First-principles data

- Na$_2$SiTe$_3$ [P-1]: r²SCAN+rVV10 E$_{form}$ -0.63 eV per atom
- ordered La$_3$In$_{0.5}$Al$_{0.5}$ [P4/mmm]: r²SCAN+rVV10 E$_{form}$ -0.31 eV per atom